First-principles data

interstitial Li at the Ge/Si$_{0.25}$Ge$_{0.75}$(001) interface, 2D concentration of 1.59×10¹⁴ atoms per cm² by hybrid DFT (HSE06) (remark: the alloy is an ordered stand-in) -> segregation energy from bulk Si$_{0.25}$Ge$_{0.75}$ 0.05 eV, E(impurity at interface) − E(impurity in bulk Ge) -0.03 eV, partitioning energy (bulk Ge minus bulk Si$_{0.25}$Ge$_{0.75}$) 0.08 eV